{"formula": "free-standing (001)-cut slab of Pbca TiO2 (brookite) containing 6 layers of metal atoms", "case": "indexed on a 9.2 × 5.4 × 5.1 Å cell, with 2 × (O replaced by NH) on each face per 50 Å² cell", "xc": "r2SCAN+rVV10", "remark": "not checked against measurements", "surface stress σ_s parallel to the 5.44 Å side of the cell (+ tensile, − compressive) [N/m]": 1.83, "surface stress in the in-plane direction orthogonal to the 5.44 Å edge of the surface cell (positive values tensile) [N/m]": -0.49, "shear surface stress abs(f_12) (axis 1 along the 5.44 Å lattice vector) [N/m]": 0.37}